Calculated properties

O-covered Mo(110) (0.50 ML, threefold sites, 2×1), reacted trisilylamine (split into H6NSi3 (on Mo and O) and 3 × H (on Mo)), coverage 0.89 per nm²; r²SCAN on r²SCAN+rVV10 geometries (remark: other products may be lower); work function with the adsorbate 4.54 eV
Ru(0001), with a quarter layer of O in hcp hollows (2×2), reacted SiH3Cl (split into ClHSi (on O and Ru) and 2 × H (on Ru)), coverage 0.99 per nm²; r²SCAN on r²SCAN+rVV10 geometries (remark: other products may be lower); work function with the adsorbate 5.24 eV
Ir(111), with a quarter layer of O in fcc hollows (2×2), adsorbed product of the step Pt(MeCp)Me3 → C9H15Pt* + H* (Pt(MeCp)Me3 dissociates at a C-H bond of the ring's methyl), coverage 0.98 per nm²; r²SCAN on r²SCAN+rVV10 geometries (remark: the product may have lower forms); work function with the adsorbate 4.17 eV